DFT results

ordered Cd0.4Hg0.4Zn0.2S (space group F222), Li_{Hg} center, 1 in 6 by HSE => theoretical largest energy gap near the Fermi level 1.696 eV, theoretical electronic gap between occupied and empty levels 0.000 eV
BaMo6Te8 (space group R-3), neutral C_{i} center, 30-atom cell by GGA-PBEsol (remark: doubtful: the average over energy may be far from the value at the Fermi level itself, and can even change the other way) => density of states N(E) averaged over approximately E_F ± 0.4 eV 0.303 states/eV per atom
ordered LaZn2Sn0.5Ge1.5 (space group C222), Al_{Ge} center (4-fold site), 1 in 9 by optPBE-vdW (remark: doubtful: it includes the strain energy of another functional's geometry) => energy of substitution -0.20 eV
Nb5In (space group P4/mmm), (101) face, 9.6 Å film by PET-OMat-S (machine-learned potential) => surface energy γ 1.95 J/m2
Y2FeGa6 (space group Fm-3m), (111) face, 4.9 Å film by HSE (remark: doubtful: it includes the strain energy of another functional's geometry) => surface energy γ 1.10 J/m2
RbNaHgF6 (space group P312), neutral V_{F} center, 27-atom cell, from the pure elements by GGA-PBEsol => E_f 0.46 eV
Be2GeSiP4 (space group I-4), Sb substituting for P, 1 in 16 by r²SCAN => unit-cell edge length a 5.199 Å, lattice parameter c 10.36 Å, ⟨d_NN⟩ (dopant site, 4-fold coordination) 2.436 Å, ΔV/V (per-atom volumes) 2.576 %
Hf2ZrNi (space group Pnma), (001) surface, 8.6 Å film by r²SCAN => average distance from each atom to its closest neighbor 2.521 Å, distance between the top and bottom atomic planes of the slab 6.926 Å, min. internuclear distance 2.458 Å
LaScNiP2 (space group P63mc), (10-10) surface, 3.5 Å film by r2SCAN+rVV10 (remark: doubtful: it includes the strain energy of another functional's geometry) => surface energy γ 1.72 J/m2
Zr2PtGe2 (space group C2/m) by PET-MAD-S 1.6 (machine-learned potential) => formation energy from the elements -0.98 eV per atom
ordered UMo0.5W0.5N4 (space group I4/mmm) by HSE => theoretical bandgap energy 0.00 eV
Tl2ZnF4 (space group I4/mmm), (100) face, 10.3 Å film by HISS (remark: doubtful: it includes the strain energy of another functional's geometry) => surface energy γ 0.29 J/m2
NbGeAs (space group P4/nmm), (100) surface, 8.9 Å film by r2SCAN+D3(BJ) => vacuum work function 4.55 eV
L12 TaRh3 (space group Pm-3m), Al_{Rh} center, 8.33% Al by optB88-vdW => density of states N(E) averaged over approximately E_F ± 0.4 eV 0.517 states/eV per atom
CoPd4Ni3 (space group P3m1), (11-20) face, 3.9 Å film by GGA-PBEsol => total magnetic moment per atom 0.71 μ_B/atom
orthorhombic SrZrO3 (space group Pnma), C_{O} center (site 1 of 2), 1 in 24 by GAM (remark: doubtful) => theoretical largest energy gap near the Fermi level 0.940 eV
1T-PtS2 (space group P-3m1), Fe substituting for Pt, 1 in 9 by TM (remark: doubtful: the moment doesn't fit the electron count, so bands are partly filled on this k-mesh) => M_tot per cell 1.382 Bohr magnetons, highest spin magnetic moment among all atomic sites 1.140 Bohr magnetons
Ba2SnTe3 (space group C2/c) by GGA-PBEsol => lowest zone-center optical phonon frequency (negative if imaginary) 31.34 cm⁻¹
Co5Ag2Cu (space group P3m1), Au_{Ag} center (next to 6 Ag and 6 Co), 25% Au by GGA-PBEsol => density of states N(E) averaged over approximately E_F ± 0.4 eV 0.894 states/eV per atom, spin polarization ratio near the Fermi energy -59.90 %, M_tot per cell 16.17 Bohr magnetons, highest spin magnetic moment among all atomic sites 1.731 Bohr magnetons
Au4Ga3Sn3 (space group P3m1), Cd_{Ga} center (site 1 of 3), 16.7% Cd by r²SCAN => density of states N(E) averaged over approximately E_F ± 0.4 eV 0.334 states/eV per atom
antiperovskite MgCo3C by MGGAC => density of states N(E) averaged over approximately E_F ± 0.4 eV 0.648 states/eV per atom, spin polarization ratio near the Fermi energy -56.77 %, highest spin magnetic moment among all atomic sites 1.590 Bohr magnetons
Rb2LiMnH6 (space group P-3m1) by MACE-MPA-0 (machine-learned potential) => formation energy from the elements -0.27 eV per atom
Zr2In (space group Cmcm) by HSE => density of states N(E) averaged over approximately E_F ± 0.4 eV 0.772 states/eV per atom
V4Rh (space group C2/m), (001) face, 10.5 Å film by r²SCAN => density of states N(E) averaged over approximately E_F ± 0.2 eV 1.076 states/eV per atom
ordered MnAl0.5Ga2.5 (space group C222) by HISS => theoretical bandgap energy 0.00 eV
ordered Cs0.75K0.25Cl (space group Cmmm), neutral V_{Cs} center (site 2 of 2), 32-atom cell by r²SCAN => theoretical largest energy gap near the Fermi level 5.439 eV, theoretical electronic gap between occupied and empty levels 0.000 eV
CdSnO3 (space group R3c), (11-20) face, 5.5 Å film by r2SCAN+D3(BJ)-ATM => IP 6.32 eV
Rb2ZrCl4Br2 (space group I4/m) by r²SCAN (remark: doubtful) => directional harmonic mean hole mass ⟨1/m_h*⟩⁻¹ 1.893 m₀
Zr2Sn3S5Se5 (space group P3m1), Cl_{S} center (site 3 of 5), 1 in 15 by r2SCAN+D3(BJ)-ATM (remark: doubtful: the moment doesn't fit the electron count, so bands are partly filled on this k-mesh) => M_tot per cell 0.625 Bohr magnetons, highest spin magnetic moment among all atomic sites 0.116 Bohr magnetons
Mo3VSe8 (space group P-6m2) by HISS => highest spin magnetic moment among all atomic sites 1.287 Bohr magnetons
Rb2HOBr (space group P21/m), (100) face, 13.1 Å film by LDA (remark: doubtful: it includes the strain energy of another functional's geometry) => surface energy γ 0.24 J/m2
ordered Cd0.8Hg0.2S0.2Te0.8 (space group R3m), P_{S} center, 1 in 4 by optB88-vdW => theoretical electronic gap between occupied and empty levels 0.000 eV